Calculated properties

ωB97M-V//ωB97X-D3(BJ) predicts that gaseous Pt(OH)(Me-amd) (name: (N,N'-dimethylacetamidinato)(hydroxo)platinum) (remark: not checked against measurements) has a vertical ionisation energy (VIE) of 7.76 eV, an AIE of 7.44 eV, a vertical electron affinity of 0.01 eV and an AEA (anion rearranges) of 1.73 eV.
CCSD(T)//ωB97X-D3(BJ) predicts that gaseous Te(tBu)Cl (name: (tert-butyl)chlorotellurium) (remark: not checked against measurements) has a vertical ionisation energy (VIE) of 8.10 eV, an AIE of 8.04 eV, a vertical electron affinity of 0.32 eV, an EA (adiabatic) of 1.46 eV and a vertical electron detachment energy of the anion of 2.43 eV.
B2GP-PLYP-D3(BJ)//ωB97X-D3(BJ) predicts that gaseous Cr(C6H6) (name: (benzene)chromium) (remark: not checked against measurements) has a vertical ionisation energy (VIE) of 5.30 eV, an AIE of 5.19 eV, an adiabatic EA (anion relaxes to weakly associated fragments) of 0.33 eV and a VDE of the anionic complex of weakly interacting fragments of 0.58 eV.
B2GP-PLYP-D3(BJ)//ωB97X-D3(BJ) gives gaseous Ti(NMe2)3(OSiH3) (name: tris(dimethylamido)(siloxo)titanium) (remark: not checked against measurements) a vertical ionisation energy (VIE) of 7.88 eV, an AIE of 6.99 eV, an EA (adiabatic) of 0.24 eV and a vertical electron detachment energy of the anion of 0.91 eV.
PBE0-D3(BJ)//ωB97X-D3(BJ) predicts that gaseous Ru(CO)4(py) (name: tetracarbonyl(pyridine)ruthenium) (remark: not checked against measurements) has a vertical ionisation energy (VIE) of 7.46 eV, an AIE of 6.52 eV, a vertical electron affinity of 0.57 eV, an adiabatic EA (anion relaxes to weakly associated fragments) of 1.22 eV and a VDE of the anionic complex of weakly interacting fragments of 2.72 eV.
PBE0-D3(BJ)//ωB97X-D3(BJ) predicts that gaseous SeCl(NHtBu) (name: (tert-butylamido)chloroselenium) (remark: not checked against measurements) has a vertical ionisation energy (VIE) of 8.51 eV, an adiabatic EA (anion relaxes to weakly associated fragments) of 1.80 eV and a VDE of the anionic complex of weakly interacting fragments of 3.78 eV.
PBE0-D3(BJ)//ωB97X-D3(BJ) gives gaseous LaH(iPr)2 (name: hydridodiisopropyllanthanum) (remark: not checked against measurements) a vertical ionisation energy (VIE) of 6.88 eV, an AIE of 6.31 eV, a vertical electron affinity of 0.24 eV, an AEA (anion rearranges) of 0.41 eV and a VDE of the rearranged anion of 0.62 eV.
PBE0-D3(BJ)//ωB97X-D3(BJ) predicts that gaseous Cr(C6H6)(CO)3 (name: (benzene)tricarbonylchromium) (remark: not checked against measurements; the double hybrid and the other functionals disagree; an electronic state is unsure) has a vertical ionisation energy (VIE) of 7.30 eV.
PBE0-D3(BJ)//ωB97X-D3(BJ) predicts that gaseous Co(NH2)(iPr-amd) (name: amido(N,N'-diisopropylacetamidinato)cobalt) (remark: not checked against measurements; not a one-electron transition, so may not be a spectrum's first strong band) has a vertical ionisation energy (VIE) of 7.13 eV.
PBE0-D3(BJ)//ωB97X-D3(BJ) gives gaseous Mg(NHMe)(NEtMe) (name: (ethylmethylamido)(methylamido)magnesium) (remark: not checked against measurements) a vertical ionisation energy (VIE) of 7.07 eV, an AIE of 6.89 eV, an EA (adiabatic) of 0.41 eV and a vertical electron detachment energy of the anion of 1.04 eV.
PBE0-D3(BJ)//ωB97X-D3(BJ) predicts that gaseous CoCp(py) (name: (cyclopentadienyl)(pyridine)cobalt) (remark: not checked against measurements) has a vertical ionisation energy (VIE) of 5.42 eV, an AIE of 5.43 eV, a vertical electron affinity of 0.28 eV, an EA (adiabatic) of 0.63 eV and a vertical electron detachment energy of the anion of 0.73 eV.
r2SCAN-D4//ωB97X-D3(BJ) gives gaseous Cu(Me-amd)2 (name: bis(N,N'-dimethylacetamidinato)copper) (remark: not checked against measurements) a vertical ionisation energy (VIE) of 6.35 eV and a VDE of the rearranged anion of 2.37 eV.